First-principles data

According to r²SCAN+rVV10, TiN(001) on Sc2O3(110) (bixbyite structure) has a spacing of 1.97 Å.